Computed values

r2SCAN+rVV10 predicts that Cs2SnP2 (Ibam) has an average electron effective mass of 1.00 m_0.
r2SCAN+rVV10 predicts that SrCa2PbS4 (Imma) has an average electron effective mass of 0.50 m_0.